First-principles data

At the HSE06 level, Hf5Zn4Al (space group P4/mmm) shows a volume per atom of 18.1 Å³/atom.